First-principles data

the reaction Pt(CH3)* + O* → Pt(CH2)* + OH* on Pt(111) was studied in harmonic transition-state theory on r2SCAN+rVV10//rev-vdW-DF2 (remark: the same calculation in rev-vdW-DF2 missed its lab check on barriers), where its log10 of the forward rate constant in s⁻¹ at 200 °C, per site at unit coverages equals -3.8, its log10 of the forward rate constant in s⁻¹ at 300 °C, per site at unit coverages equals -1.0, its log10 of the forward rate constant in s⁻¹ at 400 °C, per site at unit coverages equals 0.9 and its 300 °C reverse rate constant per site at unit coverages, log10(k/s⁻¹) equals 0.6.

the first transition state in the aqueous cleavage of the Ti-O bond of Ti(OH)3-OTi(OH)3 (a cluster model of TiO2) by HF2⁻ with NH4⁺ (3 further explicit waters, etchant at 1 mol/L, its parts already together, a path on which the metal first binds the new group; at this point: Ti-F forms) was studied in B3LYP-D4/C-PCM, where its internuclear distance of the scissile Ti–O bond to the leaving group equals 1.826 Å, its absolute value of the imaginary frequency equals 102 cm-1, its incipient Ti–F bond length equals 2.747 Å and its angle θ between the incipient bond and the bond to the leaving group (LG) equals 79 deg.

MeCHO adsorbed on hydroxylated monoclinic HfO2(-111), with 2.3 terminal OH and 2.3 bridging OH per nm² (adsorbed as the whole molecule, 0.76 per square nanometre) was studied in r2SCAN+rVV10 (remark: not checked against measurements; a bond of the surface opens), where its E_ads (negative for stable adsorption) equals -1.46 eV.

Within r²SCAN, an ordered alloy with Mg on 1 of 16 Si sites in Si (Fd-3m) (neutral Si15Mg cell of symmetry F-43m, in tension along [111], other stresses relaxed) (remark: on a coarse k-mesh that may miss the band edges) is found to have a bandgap between the highest occupied and lowest unoccupied states at the maximum of the r2SCAN stress–strain curve (zero if the guest species contributes free carriers) of 0.00 eV.

Hf0.5Zr0.5O2 + 12.5 at.% Y (cation basis), orthorhombic Pbca, antipolar, with 3.12% of O sites empty to balance the dopant charge (no applied stress, one SQS realization with cell contents Hf14Zr14Y4O62) was studied in r²SCAN, where its shortest cell edge in the pseudocubic setting equals 5.076 Å, its intermediate-length cell edge in the pseudocubic setting equals 5.139 Å and its longest pseudocubic lattice parameter equals 5.268 Å.

Within r2SCAN ΔSCF, a Zn atom (neighbours O at 1.92, 1.97, 1.97 and 1.97 Å; nearest metal Zn at 2.98 Å) in amorphous InGaZnO4 cooled from the melt at 270 K/ps (no defects, quench #2) (remark: not checked against measurements; a learned potential made the glass) is found to have a Zn 2p core-level shift (CLS) from the mean Zn binding energy in the pristine film of -0.48 eV.

YRu3B2 (yttrium ruthenium boride) (#191) (relaxed using the r2SCAN functional) was studied in LAK + Boltzmann transport with a constant mean free path (remark: the same calculation in r2SCAN missed its lab check), where its normal Hall coefficient at 295 K (low field along a, negative for n-type conduction) equals 0.079 ×10⁻¹⁰ m³/C, its RH (ordinary, B → 0, B ∥ c, T = 295 K, negative if electron-like) equals 0.600 ×10⁻¹⁰ m³/C and its ordinary Hall coefficient R0 in the weak-field limit at 295 K, averaged over directions (negative for electron-like carriers) equals 0.253 ×10⁻¹⁰ m³/C.

Within ωB97X-D3(BJ), gaseous Si(vinyl)Cl3 (name: trichloro(vinyl)silane) is found to have a zero point energy (ZPE) of 1.333 eV.

the gas-phase reaction Mo(MeCp)(CO)(NO) + Si(NH2)4 → MoH(NHSi(NH2)3)(MeCp)(CO)(NO) (second reactant: a molecular model of an amino group; surface modeled: silicon nitride) was studied in PBE0-D3(BJ)//ωB97X-D3(BJ) (remark: not checked against measurements), where its ΔH of reaction at 298 K equals -67.1 kJ mol⁻¹.

the gas-phase H-loss channel [SiH3SiH]⁺ → [Si(SiH3)]⁺ + H was studied in ωB97M-V//ωB97X-D3(BJ) (remark: not checked against measurements), where its dissociation energy at 0 K equals 2.47 eV.

Within optB88-vdW//rev-vdW-DF2, Cu2P7 (copper phosphide) (#12) (remark: not checked against measurements) is found to have a harmonic Gibbs free energy of formation at 200 °C from solid Cu and black phosphorus of -0.107 eV/atom, a harmonic Gibbs free energy of formation at 300 °C from solid Cu and black phosphorus of -0.105 eV/atom and a harmonic Gibbs free energy of formation at 400 °C from solid Cu and black phosphorus of -0.104 eV/atom.

Within PBEsol, the jump of one host Os atom into a neighboring Os vacancy in Os2Al3 (I4/mmm) (3.11 Å jump with fractional vector 0, -1, 0) (remark: not checked against measurements) is found to have a migration barrier of 3.43 eV.

Within ωB97M-V/SMD//B3LYP-D4 with 12 explicit outer waters, the aqueous equilibrium [Y(H2O)8]³⁺ + HPO4²⁻ ⇌ [Y(HPO4)(H2O)7]⁺ + H2O (ligand, in any protonation state: phosphate) (remark: this method missed its lab check; the method's mean absolute error on like measurements is 1.8 log units) is found to have a binding constant expressed as log10 K at 25 °C of 7.7 and a standard reaction Gibbs energy at 25 °C of -44.1 kJ mol⁻¹.

MoO2Cl2 adsorbed on a full inhibitor layer of aniline (bound by aniline → C6H6N* + H*; 1.4 per nm²), less one molecule per cell, on dehydrated surface of amorphous SiO2 bearing strained, exposed Si centers and 1.4 free OH groups per square nanometer (supercell area of 1.45 nm²) was studied in r2SCAN+rVV10 (remark: not checked against measurements; one patch of a glass that a learned potential made; the slab has a lower form), where its molecular adsorption energy (negative if bound) equals -0.85 eV.

the gas-phase dissociation MoCpH(CO) → MoCpH + CO was studied in ωB97M-V//ωB97X-D3(BJ) (remark: not checked against measurements; a ground state's spin is unsure), where its D_0 equals 1.68 eV.

A Cl atom (bonded to 3 Ru of the surface) of reacted SiMe2Cl2 (split into C2H6ClSi (on Ru) and Cl (on Ru)) on bare Ru(0001) (coverage 0.99 per nm²) was studied in RPBE ΔSCF on r2SCAN+rVV10 geometries (remark: not checked against measurements; other products may be lower), where its core-level Cl 2p3/2 binding-energy shift (relative to Cl bonded to Si in gaseous SiMe2Cl2, after adding the adsorbate-free surface's work function) equals -1.91 eV.

A Si_Hf center in hafnon (hafnium orthosilicate) (minimum-energy configuration at every charge state) was studied in DD-r2SCAN (remark: the supercell may bias an open shell's anisotropy; not checked against measurements), where its lowest principal elastic dipole moment at charge -1 and EF = Ev (positive sign: defect expands the lattice) equals -0.5 eV, its middle principal elastic dipole moment at charge -1, Fermi level at VBM (sign convention: positive expands the crystal) equals 4.5 eV and its most positive principal value of the elastic dipole tensor for charge state -1, Fermi level pinned at the VBM (positive for an expansive defect) equals 8.9 eV.

Within RPBE//rev-vdW-DF2, NH3(ads) → NH2(ads) + H(ads) on tetragonal MoSi2(110) (Mo/Si termination) is found to have a barrier height from the adsorbed reactant to the transition state of 1.64 eV and an Ea,app (from the gas-phase reactant) of 0.92 eV.

intermetallic ZrAu3 (#59) (r2SCAN-relaxed structure, a < c < b) was studied in PBEsol + Boltzmann transport with a constant mean free path (remark: not checked against measurements), where its orbital magnetoresistance with the field perpendicular to the current (three-axis average, field × mean free path = 100 T nm) equals 1.9 %, its orbital magnetoresistance with the field perpendicular to the current (three-axis average, field × mean free path = 1000 T nm) equals 41 %, its relative resistivity change from orbital motion in a longitudinal magnetic field, averaged over three axes at Bℓ = 100 T nm equals 1.0 % and its relative resistivity change from orbital motion in a longitudinal magnetic field, averaged over three axes at Bℓ = 1000 T nm equals 17 %.

oxygen vacancy in amorphous mixed In–Ga oxide, metal ratio In:Ga = 2:1 (180-atom supercell, sample 7) was studied in HSE06 (remark: a learned potential made the glass; not checked against measurements; the RPA puts such levels lower in energy), where its CTL (+2/0) depth from the CBM, most stable site at each charge equals -0.57 eV.

An O atom (neighbours Zn at 1.94 Å (which has 4 O), In at 2.09 Å (5 O), In at 2.24 Å (6 O), Zn at 2.27 Å (4 O); 1.68 Å from the defect) at an O vacancy (charge +2; the missing O was bonded to 1 In and 3 Zn; nearest metals Zn at 1.9 Å, In at 2.1 Å, Zn at 2.2 Å, Zn at 3.1 Å and Zn at 3.2 Å) in amorphous In-Zn-O with In:Zn = 1:1 (broadened by 1 eV, energy scale aligned to the experimental peak of ZnO) was studied in r2SCAN with a full core hole (remark: such values missed their lab check; a learned potential made the glass), where its O K-edge absorption onset at a cross section of 0.25 Mb equals 531.25 eV, its O K-edge XAS centroid (528–548 eV) equals 538.22 eV, its energy position of peak 1 of 3 in the O K-edge X-ray absorption near-edge structure equals 533.9 eV, its position of the 2nd of 3 oxygen K-edge absorption peaks equals 537.8 eV and its O K-edge XANES peak position (peak 3 of 3) equals 541.8 eV.

monoclinic (P21/c) Hf0.25Zr0.75O2 with Sc on 6.25% of the cation sites and compensating vacancies on 1.56% of the O sites (stress-free, one quasi-random Zr23Hf7Sc2O63 cell) was studied in r2SCAN+rVV10, where its mean Born dynamical charge of Sc equals 3.91 e, its mean Born dynamical charge of Zr equals 5.24 e, its mean Born dynamical charge of Hf equals 5.19 e and its mean Born dynamical charge of O equals -2.62 e.

Pca2₁ HfO2 with 3.12% Sr on cation sites, compensated by vacancies on 1.56% of O sites ((001) film, -1% epitaxial strain, one Hf31SrO63 SQS supercell) was studied in PBEsol (remark: not checked against measurements), where its one third of the trace of the static dielectric tensor at fixed strain equals 21.5, its out-of-plane static relative permittivity of the film, strain-clamped equals 22.4, its ε∞ (mean) equals 5.09, its static dielectric constant for E ∥ a (long axis), clamped cell equals 19.4, its εb at fixed strain (static) equals 22.8 and its εc at fixed strain (static, polar axis) equals 22.4.

Within PBEsol, La3Cu4P4O2 (#139) (relaxed using the r2SCAN functional) is found to have a Sharvin conductance per unit area through the (001) plane of 0.0657 ×10¹⁵ S/m², a Sharvin conductance per unit area through the (100) plane of 0.297 ×10¹⁵ S/m², a Sharvin conductance per unit area through the (110) plane of 0.263 ×10¹⁵ S/m², a Sharvin conductance per unit area through the (101) plane of 0.295 ×10¹⁵ S/m² and a Sharvin conductance per unit area through the (111) plane of 0.262 ×10¹⁵ S/m².